## Si(100)-(2×1) with the dangling bond of every dimer atom saturated by one Cl, Si atom (in SiH3; bonded to 3 H, and to Cl of the surface) of reacted Si2H6 (split into ClH3Si (with Cl from the slab, with no bond to the surface) and SiH3 (on Si)), coverage 0.85 per nm²
HSE06 ΔSCF on r2SCAN+rVV10 geometries results
remark: not checked against measurements; other products may be lower
Si 2p3/2 core-electron binding energy shift (ΔCEBE) relative to Si bound to 3 H and Si in an isolated Si2H6 molecule: 0.23 eV

## Si0.5Ge0.5(100) surface with OH bound to the Si atom and H to the Ge atom of each dimer, on alternating sides of the row, Si atom (in C3H9Si; bonded to 3 C, and to O of the surface) of the adsorbed product of the step O-H* + SiMe3(NMe2) → O-SiMe3* + HNMe2, coverage 0.82 per nm²
PBEsol ΔSCF on r2SCAN+rVV10 geometries results
remark: not checked against measurements; one random arrangement of the alloy; the product may have lower forms
chemical shift of the silicon 2p3/2 binding energy relative to Si with one N and 3 C neighbours in N,N-dimethyltrimethylsilylamine vapour: -0.41 eV

## clean CoSi2(111) with the surface stacking sequence Si/Co/Si, Si atom (in C3H9Si; bonded to 3 C, and to Co of the surface) of reacted SiHMe3 (split into C3H9Si (on Co) and H (on Co and Si)), coverage 0.91 per nm²
r2SCAN ΔSCF on r2SCAN+rVV10 geometries results
remark: not checked against measurements; other products may be lower
core-level Si 2p3/2 binding-energy shift (relative to Si bonded to H and 3 C in gaseous SiHMe3, after adding the adsorbate-free surface's work function): -1.50 eV
initial-state part of the Si 2p3/2 shift (relative to Si bonded to H and 3 C in gaseous SiHMe3, after adding the adsorbate-free surface's work function): 1.20 eV
final-state (screening) part of the Si 2p3/2 shift (relative to Si bonded to H and 3 C in gaseous SiHMe3, after adding the adsorbate-free surface's work function): -2.70 eV

## (2×2)-O_hcp/Ru(0001) at θ_O = 0.25, Si atom (in C4H12N2Si; bonded to 2 N, and to O and Ru of the surface) of reacted SiH2(NMe2)2 (split into C4H12N2Si (on O and Ru) and 2 × H (on Ru)), coverage 0.99 per nm²
RPBE ΔSCF on r2SCAN+rVV10 geometries results
remark: not checked against measurements; other products may be lower
core-level Si 2p3/2 binding-energy shift (relative to Si bonded to 2 H and 2 N in gaseous SiH2(NMe2)2, after adding the adsorbate-free surface's work function): -0.79 eV

## hydroxylated monoclinic HfO2(-111) surface (2.3 terminal OH/nm², 2.3 bridging OH/nm²), Si atom (bonded to 2 H and 2 N, and to O of the surface) of intact adsorbed SiH2(NHtBu)2, coverage 0.76 per nm²
r2SCAN ΔSCF on r2SCAN+rVV10 geometries results
remark: not checked against measurements
core-level Si 2p3/2 binding-energy shift (relative to Si bonded to 2 H and 2 N in gaseous SiH2(NHtBu)2): -0.43 eV
initial-state part of the Si 2p3/2 shift (relative to Si bonded to 2 H and 2 N in gaseous SiH2(NHtBu)2): 0.92 eV
final-state (screening) part of the Si 2p3/2 shift (relative to Si bonded to 2 H and 2 N in gaseous SiH2(NHtBu)2): -1.35 eV

## clean α-Al2O3(0001) surface, Si atom (in SiH3; bonded to 3 H, and to O of the surface) of reacted SiH4 (split into SiH3 (on Al and O) and H (on Al)), coverage 0.73 per nm²
PBEsol ΔSCF on r2SCAN+rVV10 geometries results
remark: not checked against measurements; other products may be lower
Si 2p3/2 binding energy shift relative to Si bonded to 4 H in gas-phase SiH4: -0.14 eV

## low-cristobalite SiO2 (101) facet terminated by single silanols at 4.9/nm², Si atom (in C2H6NSi; bonded to H, N and C, and to O of the surface) of the adsorbed product of the step O-SiH(NMe2)2* → O-SiH(NMeCH2)* + HNMe2 (earlier: SiH(NMe2)3 binds at O-H and loses NMe2 as HNMe2), coverage 0.61 per nm²
HSE06 ΔSCF on r2SCAN+rVV10 geometries results
remark: not checked against measurements; the product may have lower forms
core-level Si 2p3/2 binding-energy shift (relative to Si bonded to H and 3 N in gaseous SiH(NMe2)3): 1.40 eV

## Mo(110), with half a layer of O in threefold hollows (2×1), Si atom (in Cl2HSi; bonded to H and 2 Cl, and to O of the surface) of reacted SiHCl3 (split into Cl2HSi (on O) and Cl (on Mo)), coverage 0.89 per nm²
RPBE ΔSCF on r2SCAN+rVV10 geometries results
remark: not checked against measurements; other products may be lower
Si 2p3/2 binding energy plus the adsorbate-free surface's work function, minus the 2p3/2 binding energy of Si bonded to H and 3 Cl in gas-phase SiHCl3: -1.71 eV

## β-Si3N4(0001) with 6.0 NH2 and 6.0 NH per nm², Si atom (in Cl3Si; bonded to 3 Cl, and to N of the surface) of the adsorbed product of the step N-H* + SiCl4 → N-SiCl3* + HCl, coverage 0.67 per nm²
HSE06 ΔSCF on r2SCAN+rVV10 geometries results
remark: not checked against measurements; the product may have lower forms
Si 2p3/2 binding energy shift relative to Si bonded to 4 Cl in gas-phase SiCl4: -2.82 eV

## clean RuAl(110) slab, Si atom (in CH3Si; bonded to C, and to 2 Ru and Al of the surface) of reacted SiMeCl3 (split into CH3Si (on Al and Ru) and 3 × Cl (on Al and Ru)), coverage 1.00 per nm²
r2SCAN ΔSCF on r2SCAN+rVV10 geometries results
remark: not checked against measurements; other products may be lower
core-level Si 2p3/2 binding-energy shift (relative to Si bonded to C and 3 Cl in gaseous SiMeCl3, after adding the adsorbate-free surface's work function): -5.01 eV
initial-state part of the Si 2p3/2 shift (relative to Si bonded to C and 3 Cl in gaseous SiMeCl3, after adding the adsorbate-free surface's work function): -1.62 eV
final-state (screening) part of the Si 2p3/2 shift (relative to Si bonded to C and 3 Cl in gaseous SiMeCl3, after adding the adsorbate-free surface's work function): -3.39 eV

## hydroxylated monoclinic ZrO2 (-111) facet with 4.5 μ-OH groups per nm², Si atom (in C3H7Cl2Si; bonded to C and 2 Cl, and to 2 O of the surface) of reacted Si(nPr)Cl3 (split into C3H7Cl2Si (on O and Zr) and Cl (on Zr)), coverage 0.75 per nm²
r2SCAN ΔSCF on r2SCAN+rVV10 geometries results
remark: not checked against measurements; other products may be lower
core-level Si 2p3/2 binding-energy shift (relative to Si bonded to C and 3 Cl in gaseous Si(nPr)Cl3): -1.63 eV
initial-state part of the Si 2p3/2 shift (relative to Si bonded to C and 3 Cl in gaseous Si(nPr)Cl3): -0.44 eV
final-state (screening) part of the Si 2p3/2 shift (relative to Si bonded to C and 3 Cl in gaseous Si(nPr)Cl3): -1.19 eV

## clean GaAs(110) slab, Si atom (in ClH2Si; bonded to 2 H and Cl, and to As of the surface) of reacted SiH2Cl2 (split into ClH2Si (on As) and Cl (on Ga)), coverage 0.74 per nm²
r2SCAN ΔSCF on r2SCAN+rVV10 geometries results
remark: not checked against measurements; other products may be lower
Si 2p3/2 binding energy shift with respect to Si bound to 2 H and 2 Cl atoms in gaseous SiH2Cl2: -2.43 eV
initial-state contribution to the Si 2p3/2 core-level shift relative to Si bonded to 2 H and 2 Cl in gas-phase SiH2Cl2: -0.02 eV
final-state term of ΔE_B(Si 2p3/2) relative to Si coordinated to 2 H and 2 Cl in gaseous SiH2Cl2: -2.41 eV

## bare Rh(111), Si atom (in C6H14NSi; bonded to N, and to 3 Rh of the surface) of reacted SiH3(NiPr2) (split into C6H14NSi (on Rh) and 3 × H (on Rh)), coverage 1.01 per nm²
RPBE ΔSCF on r2SCAN+rVV10 geometries results
remark: not checked against measurements; other products may be lower
Si 2p3/2 core-electron binding energy shift (ΔCEBE) relative to Si attached to 3 H and N in an isolated SiH3(NiPr2) molecule, once the adsorbate-free surface's work function is added: -2.02 eV

## clean (001)-oriented C54 TiSi2 surface, Si atom (bonded to 3 Cl and Si) of intact adsorbed Si2Cl6, coverage 0.64 per nm²
RPBE ΔSCF on r2SCAN+rVV10 geometries results
remark: not checked against measurements; the thin slab distorts; the surface is metastable, as it has a lower form; partly dissociated, with a bond stretched by over 18%; at best metastable, as a reacted form is lower; a bond of the surface opens
Si 2p3/2 core-level shift relative to Si bonded to 3 Cl and one Si in gas-phase Si2Cl6 after adding the work function of the adsorbate-free surface: -3.20 eV

## amorphous InGaZnO4 surface at a coverage of 6.9 OH per nm², Si atom (in SiH2; bonded to 2 H, and to 2 O of the surface) of the adsorbed product of the step O-H* + O-SiH3* → (O)2SiH2* + H2 (earlier: SiH3(NiPr2) binds at O-H and loses NiPr2 as HNiPr2), coverage 0.86 per nm²
HSE06 ΔSCF on r2SCAN+rVV10 geometries results
remark: not checked against measurements; one small patch, and a learned potential made the glass; the surface is metastable, as it has a lower form; the product may have lower forms
Si 2p3/2 core-electron binding energy shift (ΔCEBE) relative to Si attached to 3 H and N in an isolated SiH3(NiPr2) molecule: -0.33 eV

## clean NiSi(010) slab (Miller indices referred to the Pnma cell with b shortest), Si atom (in Cl4Si2; bonded to 2 Cl and Si, and to Si of the surface) of reacted Si2Cl6 (split into Cl4Si2 (on Ni and Si) and 2 × Cl (on Si)), coverage 0.89 per nm²
RPBE ΔSCF on r2SCAN+rVV10 geometries results
remark: not checked against measurements; the thin slab distorts; the surface is metastable, as it has a lower form; other products may be lower
Si 2p3/2 core-level shift relative to Si bonded to 3 Cl and one Si in gas-phase Si2Cl6 after adding the work function of the adsorbate-free surface: -3.54 eV